r2SCAN molecular dynamics gives the recoil ejection of Cl from the surface of Si(111), with one H on each top Si atom, then modified (added HCl: 2.6 per nm²) (kick along the outward normal to the Cl atom, which has 1 Cl-Si bond to the surface and is outermost, 1.15 nm² cell at 0 K, one trajectory after a recoil of 3.997 eV) a chlorine height increase Δh at 12.9 fs of 0.59 angstrom, a chlorine height increase Δh at 23.67 fs of 1.02 angstrom, a chlorine height increase Δh at 39.07 fs of 1.52 angstrom, a chlorine height increase Δh at 65.47 fs of 2.02 angstrom, a chlorine height increase Δh at 98.47 fs of 2.50 angstrom and a chlorine height increase Δh at 212.87 fs of 3.01 angstrom.